Li2ThN2 (P-3): calculated and measured properties

Density
- calculated, r2SCAN meta-GGA: 6.978 g/cm³
- calculated, r2SCAN+rVV10: 7.03 g/cm³
- expt.: 6.95 g/cm³ (X-ray density)
- expt.: 6.98 g/cm³ (X-ray density)

Lattice constant a
- calculated, r2SCAN meta-GGA: 6.408 Å
- expt.: 6.398 Å
- expt.: 6.388 Å

Lattice constant c
- calculated, r2SCAN meta-GGA: 5.5 Å
- expt.: 5.547 Å
- expt.: 5.536 Å